Crystal  Symmetry  Functional  Result
Y2AuS  Cmcm  r2SCAN meta-GGA  unscreened intraband plasma energy 3.55 eV; smallest eigenvalue of the unscreened plasma frequency tensor 1.92 eV; lowest volume plasmon energy E_p 14.27 eV; plasmonic figure of merit −ε′/ε″ at 633 nm 0.43; total solar absorptance of an opaque surface 44 %; visible light transmittance of a 10 nm film 49 %
Mg2ZrZn6  P6/mmm  r2SCAN meta-GGA  unscreened intraband plasma energy 5.83 eV; smallest eigenvalue of the unscreened plasma frequency tensor 5.16 eV; lowest volume plasmon energy E_p 13.45 eV; plasmonic figure of merit −ε′/ε″ at 633 nm 0.73; total solar absorptance of an opaque surface 29 %; visible light transmittance of a 10 nm film 25 %
RhGaSn₃  C2/m, no. 12  r2SCAN meta-GGA  unscreened intraband plasma energy 4.60 eV; smallest eigenvalue of the unscreened plasma frequency tensor 4.14 eV; lowest volume plasmon energy E_p 14.18 eV; plasmonic figure of merit −ε′/ε″ at 633 nm 0.04; total solar absorptance of an opaque surface 35 %; visible light transmittance of a 10 nm film 13 %
NdRuAsO  P4/nmm, no. 129  r2SCAN meta-GGA  unscreened intraband plasma energy 2.68 eV; smallest eigenvalue of the unscreened plasma frequency tensor 0.34 eV; lowest volume plasmon energy E_p 16.15 eV; total solar absorptance of an opaque surface 61 %; visible light transmittance of a 10 nm film 27 %; hyperbolic bandwidth 0.30 eV
Ba₂Sr₂Sn₁₅  R3̄m, no. 166  r2SCAN meta-GGA  unscreened intraband plasma energy 3.14 eV; smallest eigenvalue of the unscreened plasma frequency tensor 3.03 eV; lowest volume plasmon energy E_p 11.96 eV; plasmonic figure of merit −ε′/ε″ at 633 nm 0.36; total solar absorptance of an opaque surface 30 %; visible light transmittance of a 10 nm film 15 %
Mg₂RhSi₃  P6₃/mmc, no. 194  r2SCAN meta-GGA  unscreened intraband plasma energy 2.49 eV; smallest eigenvalue of the unscreened plasma frequency tensor 1.86 eV; lowest volume plasmon energy E_p 16.90 eV; total solar absorptance of an opaque surface 43 %; visible light transmittance of a 10 nm film 12 %; hyperbolic bandwidth 0.00 eV
FeGa4Al  I4/mcm  r2SCAN meta-GGA  unscreened intraband plasma energy 4.09 eV; smallest eigenvalue of the unscreened plasma frequency tensor 3.61 eV; lowest volume plasmon energy E_p 14.94 eV; total solar absorptance of an opaque surface 38 %; visible light transmittance of a 10 nm film 13 %; hyperbolic bandwidth 0.00 eV
Mg₂Pt₂In  C2/c, no. 15  r2SCAN meta-GGA  unscreened intraband plasma energy 4.29 eV; smallest eigenvalue of the unscreened plasma frequency tensor 3.55 eV; lowest volume plasmon energy E_p 12.01 eV; plasmonic figure of merit −ε′/ε″ at 633 nm 0.22; total solar absorptance of an opaque surface 38 %; visible light transmittance of a 10 nm film 31 %